compound & space group & system & method & remark & max. stable charge state q [e] & minimum stable charge state [e] \\
\hline
tausonite (SrTiO$_{3}$) & - & substitutional Zr impurity at the Sr site & DD-RSH-CAM & a further charge may be stable & 2 & 0.00 \\
wurtzite InN & No. 186 & interstitial B atom & DD-RSH-CAM & a lower state may be missing; this method missed its lab check & 3 & 0.00 \\
rhombohedral Sb2Te3 & R-3m & C on Te's site, on the 6c site with 3 Sb neighbours at a mean 3.00 Å & DD-RSH-CAM & a further charge may be stable; this method missed its lab check & 0.00 & -2 \\
rhombohedral YOF & No. 166 & substitutional Sb impurity at the Y site & r2SCAN with HSE06 band edges & a further charge may be stable & 2 & 0.00 \\